Calculations on the aqueous reaction in which H2O2 combined with HF oxidizes the silicon–silicon bond of Si(SiH3)2(OH)-SiH3 (a molecular model of silicon) (3 further explicit waters, etchant at 1 mol/L, its parts already together, one-step oxidation) with ωB97M-V/SMD//B3LYP-D4 (remark: this method missed its lab check) yield an effective activation Gibbs energy at 25 °C (maximum rise above the lowest preceding minimum, reactants included) of 103.5 kJ/mol and a base-10 logarithm of the per-bond Eyring rate in s⁻¹ at 25 °C and a pre-associated etchant concentration of 1 mol L⁻¹ of -5.3.

With r2SCAN-D4/SMD//B3LYP-D4, we obtain for HF-mediated Ge–O bond scission in the GeO2 model cluster Ge(OH)2F-OGe(OH)3 in water (3 further explicit waters, etchant at 1 mol/L, associative path) (remark: this method missed its lab check) an effective activation Gibbs energy at 25 °C (maximum rise above the lowest preceding minimum, reactants included) of 22.1 kJ/mol and a log10(k_Eyring/s⁻¹) per bond at 25 °C with 1 mol/L etchant of 8.9.

With r2SCAN-D4/SMD//B3LYP-D4, we obtain for Si-Si scission by HF2⁻(aq) (Si model cluster: SiHF2-SiH3) (3 further explicit waters, etchant at 1 mol/L, an alternative to the lowest path found, associative path) (remark: this method missed its lab check) an effective activation Gibbs energy at 25 °C (maximum rise above the lowest preceding minimum, reactants included) of 53.6 kJ/mol.

Calculations on HF-mediated Si–O bond scission in the SiO2 model cluster Si(OH)3-OSiH3 in water (no further explicit waters, etchant at 1 mol/L, associative path) with LC-ωPBE-D3(BJ)/SMD//B3LYP-D4 (remark: this method missed its lab check) yield an effective activation Gibbs energy at 25 °C (maximum rise above the lowest preceding minimum, reactants included) of 97.9 kJ/mol and a log10(k_Eyring/s⁻¹) per bond at 25 °C with 1 mol/L etchant of -4.4.

With PBE0-D3(BJ)/SMD//B3LYP-D4, we obtain for the breaking of the Si-N bond by HF2⁻(aq) in SiN_x modeled as the cluster Si(OH)2F-NHSiH3 (3 further explicit waters, etchant at 1 mol/L, associative path) (remark: this method missed its lab check; ωB97M-V's Si-N barriers are far below those from measured etch rates) an effective activation Gibbs energy at 25 °C (maximum rise above the lowest preceding minimum, reactants included) of 37.2 kJ/mol and a log10(k_Eyring/s⁻¹) per bond at 25 °C with 1 mol/L etchant of 6.3.

Calculations on the breaking of the Si-N bond of the SiN_x model cluster Si(NH2)2F-NH2 by the HF/H3O⁺ pair in water (3 further explicit waters, etchant at 1 mol/L, its parts already together, associative path) with DLPNO-CCSD(T)/CBS//B3LYP-D4 plus ωB97M-V/SMD solvation (remark: this method missed its lab check; a lower path may exist; ωB97M-V's Si-N barriers are far below those from measured etch rates) yield an effective activation Gibbs energy at 25 °C (maximum rise above the lowest preceding minimum, reactants included) of 51.4 kJ/mol and a base-10 logarithm of the per-bond Eyring rate in s⁻¹ at 25 °C and a pre-associated etchant concentration of 1 mol L⁻¹ of 3.8.

Calculations on the reaction of the silicon oxynitride model cluster Si(OSiH3)2(NH2)-NHSiH3 with aqueous OH⁻ to break the Si–N bond (3 further explicit waters, etchant at 1 mol/L, associative path) with PBE0-D3(BJ)/SMD//B3LYP-D4 (remark: this method missed its lab check; probably overstates the barrier, as another protonated group would leave first; ωB97M-V's Si-N barriers are far below those from measured etch rates) yield an activation free energy at 25 °C (largest rise from the reactants or any earlier minimum, on or off the pathway) of 52.2 kJ/mol and a log10(k_Eyring/s⁻¹) per bond at 25 °C with 1 mol/L etchant of 3.6.

Calculations on Si(CH3)2(NH2)–NHSiH3 + H2O (aqueous Si–N cleavage assisted by H3PO4, SiCN cluster model) (3 further explicit waters, etchant at 1 mol/L, an alternative to the lowest path found, associative path) with r2SCAN-D4/SMD//B3LYP-D4 (remark: this method missed its lab check; ωB97M-V's Si-N barriers are far below those from measured etch rates) yield an effective activation Gibbs energy at 25 °C (maximum rise above the lowest preceding minimum, reactants included) of 42.1 kJ/mol.

Calculations on NH2O⁻-mediated cleavage of the Si-O bond of Si(OH)3-OH in water (3 further explicit waters, etchant at 1 mol/L, associative path) with PBE0-D3(BJ)/SMD//B3LYP-D4 (remark: this method missed its lab check) yield an effective activation Gibbs energy at 25 °C (maximum rise above the lowest preceding minimum, reactants included) of 81.5 kJ/mol and a log10(k_Eyring/s⁻¹) per bond at 25 °C with 1 mol/L etchant of -1.5.

With ωB97M-V/C-PCM//B3LYP-D4, we obtain for the aqueous Si(CH2SiH3)(OH)2-CH2SiH3 + H2O reaction (Si–C cleavage, cluster model of SiC or SiCO) (3 further explicit waters, in pure water, direct path with no adduct) (remark: this method missed its lab check) an effective activation Gibbs energy at 25 °C (maximum rise above the lowest preceding minimum, reactants included) of 193.8 kJ/mol and a base-10 logarithm of the per-bond Eyring rate (s⁻¹) in neat water at 25 °C of -21.2.

Calculations on the In(OH)2(H2O)-NH2 + Br2 reaction in water (In–N bond oxidation, cluster model of InN) (3 further explicit waters, etchant at 1 mol/L, multistep oxidation) with ωB97M-V/C-PCM//B3LYP-D4 (remark: this method missed its lab check; rough, as its top isn't a saddle; the metal has fewer neighbors than in many solids, so may react far more easily than its film; the metal may hold too few waters; ωB97M-V's barriers on metals are below measured ones) yield an effective activation Gibbs energy at 25 °C (maximum rise above the lowest preceding minimum, reactants included) of 51.5 kJ/mol and a log10(k_Eyring/s⁻¹) per bond at 25 °C with 1 mol/L etchant of 3.8.

Calculations on the aqueous cleavage of the Ta-N bond of TaO(OH)2-NHTaO(OH)2 (a cluster model of the oxidised surface of a nitride of Ta) by H3PO4 (3 further explicit waters, etchant at 1 mol/L, a path on which the metal first binds the new group) with r2SCAN-D4/SMD//B3LYP-D4 (remark: this method missed its lab check; the metal has fewer neighbors than in many solids, so may react far more easily than its film; the metal may hold too few waters; ωB97M-V's barriers on metals are below measured ones; forms with a further bridge, which can be much lower, were left out) yield an activation free energy at 25 °C (largest rise from the reactants or any earlier minimum, on or off the pathway) of 66.0 kJ/mol and a log10(k_Eyring/s⁻¹) per bond at 25 °C with 1 mol/L etchant of 1.2.